{"formula": "Ca2AlO3Br", "sg": "P4/nmm", "xc": "r²SCAN + spin-orbit coupling", "r2SCAN gap with the coupling [eV]": 4.60}
{"formula": "cesium potassium rhenium oxide Cs₂KReO₄", "sg": "I4̄, tetragonal", "xc": "r²SCAN + spin-orbit coupling", "r2SCAN gap with the coupling [eV]": 1.98}